Relaxed structures from a DFT study of S on N's site next to interstitial H in GaN (P63mc)

They can include metastable forms and reference structures, such as a clean host or a free molecule. Learned potentials proposed many of the starting structures, and made any amorphous part.

A periodic cell (Ga78HN77S, charge +2), relaxed in HSE06:
157
Lattice="11.1469 -2.7582 5.178 -1.5924 -8.2745 10.356 6.3697 -5.5163 -10.356" pbc="T T T"
N 7.963 -6.429 -8.396
Ga 6.363 -7.354 -7.781
N 6.364 -7.359 -5.825
N 9.574 -7.367 -5.832
N 12.739 -7.35 -5.798
N 4.77 -4.6 -5.834
Ga 7.976 -6.463 -5.259
Ga 6.376 -9.204 -5.215
Ga 4.769 -6.433 -5.206
Ga 11.148 -6.432 -5.177
N 7.969 -6.478 -3.293
N 6.339 -3.667 -3.278
N 6.371 -9.232 -3.25
N 9.559 -9.201 -3.223
N 12.741 -9.192 -3.224
N 15.92 -9.194 -3.23
N 4.776 -6.439 -3.236
N 11.143 -6.432 -3.22
N 3.18 -3.678 -3.227
Ga 7.968 -4.598 -2.941
Ga 6.365 -7.405 -2.758
Ga 4.766 -10.12 -2.606
Ga 7.974 -10.124 -2.604
Ga 11.158 -10.122 -2.595
Ga 14.33 -10.115 -2.592
Ga 9.567 -7.368 -2.607
Ga 12.741 -7.357 -2.59
Ga 15.916 -7.356 -2.606
Ga 4.763 -4.596 -2.61
H 6.399 -6.268 -0.973
N 6.354 -7.256 -0.688
S 7.972 -4.607 -0.654
N 6.366 -12.859 -0.634
N 4.767 -10.099 -0.648
N 7.96 -10.087 -0.643
N 11.173 -10.138 -0.644
N 14.332 -10.116 -0.64
N 3.15 -7.363 -0.641
N 9.615 -7.416 -0.643
N 12.749 -7.358 -0.636
N 4.719 -4.608 -0.636
N 11.21 -4.596 -0.636
N 3.177 -1.83 -0.634
Ga 4.77 -11.958 0.005
Ga 11.162 -11.966 -0.003
Ga 14.331 -11.951 -0.006
Ga 7.958 -11.95 -0.001
Ga 6.352 -9.302 0.019
Ga 9.605 -9.252 0.003
Ga 12.749 -9.197 -0.003
Ga 11.183 -6.436 0.012
Ga 14.336 -6.436 -0.006
Ga 3.119 -3.663 -0.001
Ga 1.587 -0.907 0.009
Ga 4.623 -6.413 0.084
Ga 6.123 -3.538 0.111
Ga 8.083 -6.717 0.173
N 9.554 -14.705 1.946
N 11.151 -11.955 1.946
N 14.331 -11.953 1.949
N 3.183 -9.188 1.948
N 6.368 -9.171 1.929
N 9.564 -9.193 1.949
N 3.18 -3.68 1.948
N 4.777 -11.942 1.954
N 7.961 -11.939 1.95
N 12.739 -9.195 1.951
N 7.97 -6.469 2.03
N 1.589 -6.435 1.953
N 4.763 -6.434 1.987
N 11.145 -6.433 1.96
N 6.341 -3.666 2.002
N 9.583 -3.665 2
Ga 6.37 -12.863 2.582
Ga 9.56 -12.866 2.577
Ga 12.738 -12.871 2.586
Ga 4.766 -10.105 2.583
Ga 7.971 -10.101 2.582
Ga 11.154 -10.123 2.589
Ga 14.324 -10.117 2.579
Ga 3.159 -7.364 2.615
Ga 6.346 -7.359 2.634
Ga 9.594 -7.377 2.647
Ga 12.74 -7.36 2.587
Ga 1.588 -4.599 2.59
Ga 4.75 -4.593 2.636
Ga 7.964 -4.584 2.591
Ga 11.174 -4.605 2.625
Ga 3.19 -1.838 2.576
Ga 6.365 -1.811 2.621
N 6.375 -12.865 4.549
N 9.567 -12.876 4.525
N 12.738 -12.874 4.537
N 1.623 -10.117 4.539
N 4.787 -10.097 4.525
N 7.962 -10.093 4.524
N 11.133 -10.119 4.538
N 12.712 -7.361 4.538
N 1.602 -4.599 4.539
N 7.961 -4.595 4.534
N 14.329 -15.62 4.558
N 3.185 -7.355 4.554
N 6.364 -7.358 4.562
N 9.555 -7.356 4.571
N 4.777 -4.602 4.566
N 11.15 -4.595 4.562
Ga 4.751 -11.935 5.117
Ga 7.996 -11.931 5.118
Ga 12.733 -14.705 5.188
Ga 11.149 -11.955 5.176
Ga 14.309 -11.955 5.181
Ga 3.198 -9.191 5.183
Ga 6.373 -9.197 5.188
Ga 9.553 -9.196 5.188
Ga 12.701 -9.195 5.181
Ga 1.599 -6.433 5.183
Ga 4.774 -6.439 5.197
Ga 7.958 -6.432 5.184
Ga 11.139 -6.432 5.196
Ga 3.188 -3.68 5.181
Ga 6.372 -3.675 5.184
Ga 9.55 -3.676 5.179
N 12.735 -14.706 7.133
N 11.153 -11.95 7.129
N 7.996 -11.937 7.074
N 3.187 -9.195 7.134
N 6.372 -9.206 7.139
N 9.556 -9.196 7.135
N 1.594 -6.439 7.134
N 4.78 -6.444 7.14
N 7.958 -6.436 7.131
N 11.147 -6.436 7.139
Ga 9.568 -12.869 7.758
Ga 12.741 -12.873 7.766
Ga 1.597 -10.112 7.768
Ga 4.774 -10.112 7.76
Ga 7.969 -10.111 7.762
Ga 11.146 -10.114 7.77
Ga 0.003 -7.354 7.769
Ga 3.187 -7.355 7.765
Ga 6.373 -7.361 7.77
Ga 9.55 -7.353 7.759
N 4.748 -10.076 9.72
N 7.993 -10.074 9.721
N 11.156 -10.109 9.724
N 6.377 -7.37 9.721
N 3.177 -7.328 9.716
N 9.557 -7.339 9.71
Ga 11.211 -11.946 10.36
Ga 6.373 -9.196 10.368
Ga 9.586 -9.152 10.355
Ga 3.156 -9.148 10.354
Ga 8.223 -11.809 10.464
N 11.153 -11.951 12.312
N 6.37 -9.2 12.315
N 9.556 -9.196 12.31
Ga 7.964 -10.09 12.976

A periodic cell (Ga78HN77S), relaxed in HSE06:
157
Lattice="11.1469 -2.7582 5.178 -1.5924 -8.2745 10.356 6.3697 -5.5163 -10.356" pbc="T T T"
N 7.961 -6.436 -8.398
Ga 6.36 -7.359 -7.779
N 6.363 -7.357 -5.828
N 9.567 -7.359 -5.831
N 12.744 -7.352 -5.802
N 4.764 -4.601 -5.828
Ga 6.37 -9.194 -5.178
Ga 9.557 -9.19 -5.172
Ga 7.964 -6.462 -5.233
Ga 4.777 -6.436 -5.185
Ga 11.148 -6.435 -5.186
N 7.968 -6.462 -3.278
N 6.346 -3.662 -3.277
N 6.376 -9.182 -3.223
N 9.555 -9.2 -3.222
N 12.741 -9.196 -3.22
N 15.916 -9.198 -3.23
N 4.786 -6.433 -3.226
N 11.143 -6.448 -3.242
N 3.191 -3.683 -3.226
Ga 7.974 -4.589 -2.893
Ga 4.777 -10.082 -2.571
Ga 7.959 -10.117 -2.592
Ga 11.151 -10.117 -2.591
Ga 14.332 -10.12 -2.586
Ga 6.375 -7.352 -2.599
Ga 9.559 -7.363 -2.599
Ga 12.737 -7.356 -2.586
Ga 15.912 -7.36 -2.6
Ga 4.776 -4.598 -2.6
N 11.218 -4.666 -0.697
N 6.363 -12.871 -0.628
N 4.761 -10.113 -0.619
N 7.956 -10.116 -0.635
N 11.164 -10.127 -0.641
N 14.339 -10.122 -0.634
N 3.189 -7.35 -0.641
N 6.349 -7.391 -0.639
N 9.572 -7.413 -0.641
N 12.746 -7.371 -0.635
N 4.731 -4.596 -0.639
S 8.03 -4.556 -0.63
N 3.186 -1.842 -0.613
Ga 4.77 -11.955 0.004
Ga 7.95 -11.95 -0.001
Ga 11.154 -11.956 -0.005
Ga 14.342 -11.963 -0.001
Ga 6.348 -9.228 0.003
Ga 9.576 -9.242 -0.003
Ga 12.751 -9.202 -0.002
Ga 4.774 -6.437 0.009
Ga 11.153 -6.449 -0.008
Ga 14.324 -6.425 -0.004
Ga 3.137 -3.68 0.005
Ga 1.588 -0.917 0.003
Ga 7.967 -6.683 0.09
Ga 6.154 -3.55 0.092
N 11.152 -11.952 1.946
N 9.561 -9.197 1.948
N 1.608 -6.424 1.931
N 11.143 -6.43 1.95
N 9.557 -14.706 1.953
N 4.772 -11.953 1.958
N 7.96 -11.95 1.953
N 14.33 -11.939 1.954
N 3.177 -9.188 1.953
N 6.364 -9.197 1.951
N 12.741 -9.19 1.95
N 7.954 -6.475 1.995
N 4.78 -6.434 1.958
N 3.177 -3.681 1.954
N 6.331 -3.665 1.997
N 9.532 -3.69 2.056
Ga 6.366 -12.87 2.582
Ga 9.561 -12.867 2.576
Ga 12.746 -12.87 2.583
Ga 4.766 -10.111 2.579
Ga 7.963 -10.107 2.576
Ga 11.155 -10.116 2.584
Ga 14.333 -10.106 2.585
Ga 3.181 -7.353 2.59
Ga 6.35 -7.371 2.618
Ga 9.574 -7.364 2.61
Ga 12.737 -7.35 2.578
Ga 1.586 -4.597 2.594
Ga 4.75 -4.605 2.621
Ga 7.944 -4.608 2.594
Ga 11.167 -4.594 2.62
Ga 3.188 -1.84 2.577
Ga 6.374 -1.818 2.614
N 6.37 -12.868 4.544
N 9.57 -12.875 4.521
N 12.742 -12.87 4.534
N 4.776 -10.102 4.525
N 7.966 -10.097 4.52
N 11.151 -10.112 4.532
N 9.554 -7.355 4.549
N 12.718 -7.354 4.531
N 3.205 -7.349 4.541
N 1.603 -4.579 4.543
N 7.947 -4.608 4.549
N 14.323 -15.625 4.568
N 1.602 -10.104 4.55
N 6.368 -7.358 4.556
N 4.775 -4.599 4.561
N 11.147 -4.602 4.568
Ga 4.75 -11.937 5.124
Ga 7.991 -11.935 5.116
Ga 12.737 -14.7 5.191
Ga 11.155 -11.95 5.167
Ga 14.322 -11.945 5.182
Ga 3.184 -9.187 5.178
Ga 6.367 -9.197 5.171
Ga 9.561 -9.192 5.173
Ga 12.741 -9.19 5.166
Ga 1.617 -6.42 5.168
Ga 4.782 -6.438 5.192
Ga 7.961 -6.441 5.188
Ga 11.138 -6.439 5.19
Ga 6.369 -3.678 5.186
Ga 9.543 -3.683 5.171
N 12.731 -14.702 7.138
N 7.997 -11.933 7.058
N 11.153 -11.948 7.111
N 3.195 -9.191 7.132
N 6.364 -9.195 7.115
N 9.563 -9.192 7.114
N 1.591 -6.435 7.126
N 4.779 -6.439 7.139
N 7.964 -6.444 7.138
N 11.143 -6.441 7.136
Ga 9.566 -12.88 7.741
Ga 7.964 -10.102 7.743
Ga 11.164 -10.105 7.744
Ga 12.732 -12.863 7.781
Ga 1.62 -10.125 7.787
Ga 4.781 -10.106 7.757
Ga -0.008 -7.358 7.766
Ga 3.18 -7.352 7.764
Ga 6.371 -7.36 7.77
Ga 9.556 -7.366 7.781
N 4.74 -10.069 9.717
N 11.219 -10.073 9.666
N 7.941 -10.023 9.66
N 9.568 -7.355 9.729
N 3.175 -7.333 9.718
N 6.368 -7.349 9.72
Ga 11.146 -11.911 10.379
Ga 3.159 -9.152 10.36
Ga 6.367 -9.186 10.351
Ga 9.591 -9.218 10.378
Ga 8.361 -11.725 10.513
H 9.658 -10.976 11.12
N 6.373 -9.197 12.309
N 11.201 -11.979 12.361
N 9.558 -9.134 12.36
Ga 7.974 -10.097 12.976

A periodic cell (Ga78HN77S, charge +2), relaxed in DD-r2SCAN (18.4% exact exchange):
157
Lattice="11.0986 -2.7462 5.1569 -1.5855 -8.2385 10.3138 6.342 -5.4924 -10.3138" pbc="T T T"
N 7.926 -6.402 -8.363
Ga 6.333 -7.322 -7.75
N 6.334 -7.328 -5.802
N 9.531 -7.335 -5.81
N 12.682 -7.319 -5.776
N 4.747 -4.581 -5.811
Ga 6.347 -9.166 -5.196
Ga 4.746 -6.406 -5.185
Ga 7.94 -6.435 -5.238
Ga 11.097 -6.405 -5.157
N 7.932 -6.451 -3.281
N 6.309 -3.652 -3.267
N 6.341 -9.194 -3.238
N 9.515 -9.162 -3.211
N 12.684 -9.153 -3.212
N 15.849 -9.154 -3.218
N 4.754 -6.412 -3.223
N 11.093 -6.405 -3.208
N 3.164 -3.662 -3.215
Ga 7.932 -4.578 -2.93
Ga 6.336 -7.376 -2.75
Ga 4.743 -10.077 -2.596
Ga 7.938 -10.081 -2.594
Ga 11.108 -10.078 -2.586
Ga 14.266 -10.071 -2.582
Ga 9.524 -7.336 -2.597
Ga 12.684 -7.325 -2.58
Ga 15.845 -7.324 -2.596
Ga 4.74 -4.577 -2.6
H 6.36 -6.254 -0.975
N 6.325 -7.234 -0.683
S 7.936 -4.587 -0.654
N 6.336 -12.804 -0.632
N 4.744 -10.056 -0.647
N 11.123 -10.094 -0.643
N 14.268 -10.073 -0.638
N 7.922 -10.043 -0.642
N 9.571 -7.384 -0.642
N 3.134 -7.332 -0.64
N 12.691 -7.327 -0.635
N 4.697 -4.59 -0.634
N 11.16 -4.576 -0.635
N 3.161 -1.823 -0.632
Ga 4.748 -11.906 0.004
Ga 7.921 -11.897 -0.002
Ga 11.112 -11.914 -0.004
Ga 14.266 -11.9 -0.007
Ga 6.321 -9.257 0.015
Ga 9.56 -9.213 0.001
Ga 12.691 -9.158 -0.004
Ga 11.132 -6.408 0.011
Ga 14.272 -6.409 -0.007
Ga 3.104 -3.648 -0.002
Ga 1.578 -0.903 0.008
Ga 4.6 -6.386 0.084
Ga 6.094 -3.523 0.11
Ga 8.045 -6.687 0.17
N 9.511 -14.641 1.936
N 4.755 -11.89 1.945
N 7.924 -11.887 1.941
N 11.101 -11.903 1.936
N 14.267 -11.901 1.94
N 9.52 -9.153 1.94
N 12.682 -9.156 1.941
N 3.167 -9.148 1.939
N 6.338 -9.131 1.919
N 1.581 -6.408 1.943
N 3.165 -3.664 1.938
N 4.741 -6.407 1.978
N 7.933 -6.441 2.02
N 11.094 -6.405 1.95
N 6.312 -3.65 1.993
N 9.539 -3.65 1.991
Ga 6.341 -12.808 2.571
Ga 9.516 -12.811 2.566
Ga 12.681 -12.816 2.575
Ga 4.745 -10.061 2.571
Ga 7.933 -10.057 2.57
Ga 11.103 -10.08 2.577
Ga 14.26 -10.074 2.567
Ga 3.144 -7.333 2.603
Ga 6.316 -7.327 2.623
Ga 9.55 -7.345 2.635
Ga 12.682 -7.329 2.575
Ga 1.58 -4.58 2.579
Ga 4.728 -4.574 2.625
Ga 7.928 -4.565 2.581
Ga 11.124 -4.586 2.613
Ga 3.174 -1.831 2.565
Ga 6.336 -1.804 2.61
N 14.265 -15.553 4.538
N 6.345 -12.81 4.529
N 9.524 -12.821 4.505
N 12.68 -12.819 4.517
N 1.614 -10.074 4.519
N 4.764 -10.054 4.505
N 11.083 -10.076 4.518
N 7.925 -10.05 4.503
N 3.17 -7.324 4.534
N 6.334 -7.326 4.542
N 12.655 -7.329 4.518
N 1.594 -4.58 4.519
N 4.755 -4.583 4.546
N 7.924 -4.576 4.515
N 11.1 -4.576 4.542
N 9.512 -7.325 4.551
Ga 4.728 -11.883 5.096
Ga 7.96 -11.879 5.096
Ga 12.676 -14.641 5.166
Ga 11.099 -11.904 5.154
Ga 14.245 -11.905 5.159
Ga 3.183 -9.152 5.161
Ga 6.344 -9.157 5.166
Ga 9.51 -9.157 5.166
Ga 12.644 -9.156 5.159
Ga 1.59 -6.405 5.161
Ga 4.751 -6.412 5.175
Ga 7.921 -6.404 5.163
Ga 11.088 -6.404 5.174
Ga 3.172 -3.665 5.16
Ga 6.342 -3.66 5.162
Ga 9.507 -3.661 5.157
N 7.96 -11.885 7.044
N 12.678 -14.643 7.102
N 11.103 -11.899 7.098
N 3.171 -9.156 7.103
N 6.342 -9.167 7.109
N 9.513 -9.156 7.104
N 1.585 -6.412 7.103
N 4.757 -6.417 7.109
N 7.922 -6.409 7.101
N 11.097 -6.409 7.109
Ga 9.525 -12.813 7.725
Ga 12.684 -12.817 7.734
Ga 1.588 -10.068 7.736
Ga 4.752 -10.068 7.728
Ga 7.933 -10.068 7.73
Ga 11.096 -10.07 7.737
Ga 0.001 -7.323 7.736
Ga 3.171 -7.324 7.732
Ga 6.343 -7.33 7.737
Ga 9.507 -7.322 7.726
N 11.106 -10.066 9.683
N 4.725 -10.033 9.679
N 7.957 -10.031 9.68
N 3.161 -7.296 9.675
N 6.348 -7.338 9.68
N 9.514 -7.308 9.669
Ga 11.16 -11.894 10.317
Ga 6.343 -9.156 10.324
Ga 3.14 -9.108 10.311
Ga 9.543 -9.113 10.312
Ga 8.186 -11.758 10.421
N 11.103 -11.9 12.261
N 6.34 -9.161 12.264
N 9.512 -9.157 12.258
Ga 7.927 -10.047 12.922

A periodic cell (Ga78HN77S), relaxed in DD-r2SCAN (18.4% exact exchange):
157
Lattice="11.0986 -2.7462 5.1569 -1.5855 -8.2385 10.3138 6.342 -5.4924 -10.3138" pbc="T T T"
N 7.927 -6.408 -8.362
Ga 6.333 -7.327 -7.745
N 6.336 -7.325 -5.803
N 9.527 -7.327 -5.807
N 12.689 -7.32 -5.777
N 4.743 -4.581 -5.803
Ga 6.343 -9.155 -5.156
Ga 4.757 -6.408 -5.162
Ga 7.93 -6.434 -5.211
Ga 11.101 -6.407 -5.164
Ga 9.517 -9.149 -5.15
N 7.934 -6.434 -3.264
N 6.319 -3.645 -3.263
N 9.515 -9.16 -3.208
N 12.686 -9.156 -3.206
N 15.848 -9.157 -3.216
N 6.349 -9.142 -3.208
N 4.766 -6.405 -3.211
N 11.095 -6.42 -3.228
N 3.177 -3.667 -3.211
Ga 7.94 -4.569 -2.88
Ga 7.925 -10.073 -2.58
Ga 11.104 -10.073 -2.579
Ga 14.27 -10.076 -2.574
Ga 4.757 -10.038 -2.559
Ga 6.349 -7.32 -2.587
Ga 9.518 -7.331 -2.587
Ga 12.683 -7.324 -2.574
Ga 15.843 -7.327 -2.588
Ga 4.756 -4.577 -2.588
N 11.17 -4.647 -0.695
N 6.337 -12.815 -0.623
N 4.74 -10.069 -0.615
N 7.922 -10.072 -0.631
N 11.116 -10.083 -0.637
N 14.278 -10.078 -0.631
N 6.322 -7.358 -0.635
N 9.532 -7.381 -0.638
N 3.176 -7.318 -0.638
N 12.692 -7.34 -0.632
N 4.71 -4.575 -0.635
S 7.994 -4.537 -0.628
N 3.173 -1.833 -0.61
Ga 4.75 -11.903 0.005
Ga 7.916 -11.898 0.001
Ga 11.106 -11.904 -0.003
Ga 14.281 -11.912 0.001
Ga 6.321 -9.188 0.004
Ga 9.536 -9.202 -0.002
Ga 12.697 -9.162 -0.001
Ga 4.754 -6.409 0.009
Ga 11.106 -6.422 -0.007
Ga 14.262 -6.396 -0.003
Ga 3.123 -3.663 0.006
Ga 1.582 -0.913 0.005
Ga 7.933 -6.654 0.092
Ga 6.128 -3.534 0.093
N 9.516 -14.642 1.945
N 7.927 -11.898 1.946
N 11.104 -11.9 1.939
N 14.269 -11.887 1.947
N 6.337 -9.157 1.944
N 9.52 -9.157 1.94
N 12.687 -9.15 1.943
N 3.164 -9.148 1.946
N 1.602 -6.395 1.924
N 11.095 -6.402 1.942
N 3.164 -3.664 1.947
N 4.751 -11.901 1.951
N 4.761 -6.406 1.95
N 7.921 -6.446 1.988
N 9.493 -3.673 2.049
N 6.304 -3.649 1.991
Ga 6.339 -12.814 2.573
Ga 9.52 -12.811 2.567
Ga 12.692 -12.814 2.574
Ga 4.746 -10.067 2.57
Ga 7.929 -10.062 2.567
Ga 11.107 -10.072 2.575
Ga 14.271 -10.062 2.576
Ga 3.168 -7.32 2.581
Ga 6.323 -7.339 2.609
Ga 9.533 -7.332 2.601
Ga 12.683 -7.318 2.569
Ga 1.58 -4.577 2.585
Ga 4.731 -4.585 2.611
Ga 7.911 -4.587 2.586
Ga 11.119 -4.575 2.611
Ga 3.175 -1.832 2.568
Ga 6.348 -1.809 2.605
N 6.343 -12.812 4.526
N 9.529 -12.819 4.503
N 12.688 -12.814 4.517
N 1.595 -10.059 4.533
N 4.756 -10.058 4.508
N 7.932 -10.052 4.503
N 11.103 -10.068 4.514
N 3.192 -7.317 4.523
N 6.342 -7.325 4.538
N 9.513 -7.322 4.532
N 12.663 -7.322 4.513
N 1.597 -4.558 4.526
N 4.756 -4.579 4.543
N 7.913 -4.588 4.532
N 14.261 -15.557 4.551
N 11.099 -4.582 4.551
Ga 4.729 -11.885 5.104
Ga 7.957 -11.883 5.096
Ga 11.107 -11.898 5.148
Ga 12.687 -9.15 5.146
Ga 1.612 -6.391 5.148
Ga 12.682 -14.636 5.172
Ga 14.26 -11.893 5.162
Ga 6.34 -9.157 5.151
Ga 9.52 -9.152 5.153
Ga 3.171 -9.146 5.158
Ga 4.763 -6.409 5.173
Ga 7.927 -6.413 5.169
Ga 11.09 -6.411 5.171
Ga 6.342 -3.661 5.167
Ga 9.502 -3.666 5.152
N 7.964 -11.881 7.03
N 12.677 -14.638 7.111
N 11.106 -11.896 7.082
N 3.182 -9.15 7.104
N 6.337 -9.155 7.086
N 9.523 -9.152 7.086
N 1.585 -6.407 7.098
N 4.759 -6.41 7.111
N 7.93 -6.416 7.111
N 11.095 -6.412 7.109
Ga 9.526 -12.824 7.71
Ga 4.76 -10.061 7.727
Ga 7.931 -10.058 7.712
Ga 11.117 -10.061 7.713
Ga -0.006 -7.326 7.738
Ga 3.167 -7.319 7.734
Ga 6.344 -7.328 7.74
Ga 12.677 -12.806 7.751
Ga 1.614 -10.08 7.757
Ga 9.515 -7.334 7.752
N 7.906 -9.979 9.621
N 11.174 -10.028 9.625
N 4.72 -10.024 9.678
N 3.162 -7.301 9.679
N 6.34 -7.317 9.682
N 9.527 -7.325 9.691
Ga 11.096 -11.858 10.339
Ga 9.551 -9.181 10.338
Ga 3.145 -9.112 10.319
Ga 6.339 -9.146 10.31
Ga 8.323 -11.675 10.47
H 9.616 -10.929 11.059
N 11.152 -11.926 12.313
N 6.346 -9.157 12.26
N 9.517 -9.094 12.312
Ga 7.94 -10.052 12.926

A periodic cell (Ga78HN77S, charge +2), relaxed in r2SCAN:
157
Lattice="11.1433 -2.7573 5.1844 -1.5919 -8.2718 10.3687 6.3676 -5.5145 -10.3687" pbc="T T T"
N 7.958 -6.428 -8.409
Ga 6.359 -7.352 -7.791
N 6.36 -7.357 -5.835
N 9.569 -7.365 -5.841
N 12.733 -7.348 -5.807
N 4.766 -4.6 -5.843
Ga 7.971 -6.46 -5.265
Ga 6.372 -9.202 -5.223
Ga 4.766 -6.432 -5.212
Ga 11.142 -6.43 -5.183
N 6.367 -9.232 -3.257
N 7.964 -6.477 -3.299
N 6.334 -3.666 -3.284
N 9.554 -9.199 -3.23
N 12.735 -9.19 -3.231
N 15.912 -9.191 -3.236
N 4.773 -6.438 -3.242
N 11.138 -6.431 -3.226
N 3.177 -3.677 -3.234
Ga 7.963 -4.597 -2.939
Ga 6.361 -7.406 -2.762
Ga 4.763 -10.117 -2.609
Ga 7.97 -10.122 -2.607
Ga 11.153 -10.119 -2.599
Ga 14.323 -10.112 -2.595
Ga 9.562 -7.366 -2.61
Ga 12.735 -7.355 -2.593
Ga 15.909 -7.354 -2.609
Ga 4.76 -4.596 -2.613
H 6.391 -6.273 -0.978
N 4.763 -10.096 -0.652
N 6.349 -7.261 -0.69
S 7.969 -4.605 -0.656
N 6.362 -12.856 -0.637
N 7.956 -10.085 -0.646
N 11.168 -10.135 -0.647
N 14.326 -10.114 -0.643
N 3.146 -7.361 -0.645
N 9.612 -7.415 -0.647
N 12.743 -7.357 -0.64
N 4.715 -4.608 -0.639
N 11.205 -4.595 -0.639
N 3.174 -1.83 -0.637
Ga 4.767 -11.954 0.005
Ga 11.157 -11.963 -0.003
Ga 7.953 -11.946 -0.001
Ga 14.324 -11.948 -0.006
Ga 6.347 -9.297 0.019
Ga 9.599 -9.25 0.003
Ga 12.743 -9.195 -0.003
Ga 11.178 -6.434 0.012
Ga 14.33 -6.435 -0.006
Ga 3.116 -3.662 0
Ga 1.585 -0.907 0.008
Ga 4.619 -6.413 0.085
Ga 6.12 -3.538 0.11
Ga 8.08 -6.715 0.173
N 9.549 -14.7 1.946
N 11.146 -11.951 1.946
N 14.325 -11.949 1.949
N 3.179 -9.186 1.949
N 6.364 -9.169 1.93
N 9.559 -9.191 1.95
N 3.176 -3.679 1.948
N 4.773 -11.939 1.954
N 7.956 -11.936 1.95
N 12.733 -9.193 1.951
N 7.965 -6.467 2.031
N 1.586 -6.434 1.953
N 4.76 -6.432 1.988
N 11.139 -6.431 1.96
N 6.337 -3.665 2.003
N 9.578 -3.664 2
Ga 6.366 -12.86 2.585
Ga 9.554 -12.863 2.581
Ga 12.732 -12.867 2.59
Ga 4.763 -10.102 2.586
Ga 7.966 -10.099 2.585
Ga 11.149 -10.121 2.593
Ga 14.318 -10.115 2.582
Ga 3.156 -7.362 2.618
Ga 6.342 -7.357 2.637
Ga 9.589 -7.375 2.649
Ga 12.734 -7.359 2.59
Ga 1.586 -4.598 2.593
Ga 4.746 -4.592 2.639
Ga 7.96 -4.583 2.595
Ga 11.169 -4.604 2.628
Ga 3.187 -1.838 2.579
Ga 6.361 -1.811 2.624
N 9.562 -12.872 4.528
N 12.731 -12.87 4.541
N 1.62 -10.114 4.542
N 4.783 -10.095 4.529
N 7.957 -10.091 4.527
N 11.127 -10.117 4.542
N 12.706 -7.359 4.541
N 1.6 -4.598 4.542
N 7.956 -4.594 4.537
N 14.322 -15.616 4.561
N 6.371 -12.861 4.55
N 3.183 -7.353 4.557
N 6.36 -7.356 4.565
N 9.55 -7.354 4.574
N 4.774 -4.601 4.569
N 11.144 -4.594 4.565
Ga 4.748 -11.932 5.124
Ga 7.991 -11.928 5.125
Ga 12.727 -14.7 5.195
Ga 11.143 -11.951 5.183
Ga 14.302 -11.952 5.188
Ga 3.195 -9.189 5.189
Ga 6.369 -9.194 5.194
Ga 9.548 -9.194 5.194
Ga 12.695 -9.192 5.188
Ga 1.596 -6.431 5.189
Ga 4.77 -6.438 5.203
Ga 7.953 -6.43 5.191
Ga 11.133 -6.43 5.202
Ga 3.185 -3.679 5.188
Ga 6.368 -3.674 5.19
Ga 9.545 -3.675 5.185
N 12.728 -14.702 7.139
N 7.992 -11.933 7.081
N 11.147 -11.947 7.135
N 3.184 -9.193 7.14
N 6.368 -9.204 7.146
N 9.551 -9.193 7.141
N 1.592 -6.438 7.14
N 4.777 -6.442 7.146
N 7.953 -6.435 7.137
N 11.141 -6.435 7.145
Ga 9.563 -12.865 7.767
Ga 12.735 -12.869 7.776
Ga 1.595 -10.109 7.778
Ga 4.771 -10.109 7.77
Ga 7.965 -10.108 7.771
Ga 11.14 -10.111 7.779
Ga 0.001 -7.352 7.778
Ga 3.184 -7.353 7.774
Ga 6.369 -7.359 7.779
Ga 9.545 -7.351 7.768
N 4.745 -10.072 9.729
N 7.989 -10.07 9.73
N 11.151 -10.106 9.733
N 6.373 -7.368 9.73
N 3.174 -7.326 9.726
N 9.552 -7.337 9.719
Ga 11.205 -11.942 10.373
Ga 6.369 -9.193 10.38
Ga 3.153 -9.145 10.367
Ga 9.581 -9.15 10.368
Ga 8.218 -11.806 10.476
N 11.148 -11.948 12.325
N 6.366 -9.198 12.328
N 9.551 -9.193 12.322
Ga 7.959 -10.087 12.992
